First-principles data

With r2SCAN+rVV10, we obtain for the TlI(010)/BaSnO3(110) interface an ideal work of separation (W_sep) of 0.792 J m⁻², a minimum atom–atom distance between film and substrate of 2.60 angstrom and an interface dipole of -0.364 eV.
Calculations on a PbTiO3/SrSnO3 heterostructure grown on Ba0.5Pb0.5TiO3(001) with a dielectric-dependent hybrid with spin–orbit coupling (remark: this method failed a lab check: barrier for electrons) yield a barrier height for electrons going from the first layer to the second layer of 0.246 eV.
With r2SCAN+rVV10, we obtain for Cmce Ga(111) on F-43m BeS(110) (remark: this method failed a lab check: work of separation) an ideal work of separation (W_sep) of 0.466 J m⁻².
Calculations on P-4m2 AlInAs2(001) [zincblende (100)] on Pnma SrSnO3(010) with r2SCAN+rVV10 with HSE06 band edges yield a barrier height for holes going from the film to the substrate of 2.33 eV and a barrier height for electrons going from the substrate to the film of 0.151 eV.
Calculations on the PbCl2(001)/KLuS2(0001) interface with r2SCAN+rVV10 yield an ideal work of separation (W_sep) of 0.630 J m⁻², a minimum atom–atom distance between film and substrate of 2.59 angstrom and an interface dipole of 3.40 eV.
With r2SCAN+rVV10, we obtain for the Pt(111)/Cu(111) interface, lattice match 3 an ideal work of separation (W_sep) of 4.10 J m⁻², a minimum atom–atom distance between film and substrate of 2.42 angstrom and a work function of the film minus that of the substrate of 0.770 eV.
Calculations on the LiCl(100)/SrO(100) interface with r2SCAN+rVV10 yield an ideal work of separation (W_sep) of 0.742 J m⁻², a minimum atom–atom distance between film and substrate of 2.31 angstrom and an interface dipole of 2.72 eV.
Calculations on the MoP(10-10)/cubic ZnS(110) interface with r2SCAN+rVV10 (remark: this method failed a lab check: work of separation) yield an ideal work of separation (W_sep) of 0.555 J m⁻².